DFT results

gas-phase dissociative ionization e⁻ + EtCOMe → CH3CH2C(O)CH2 + H⁺ + 2 e⁻, parent molecule: 2-butanone by CCSD(T)//ωB97X-D3(BJ) → thermochemical threshold energy at 0 K 17.71 eV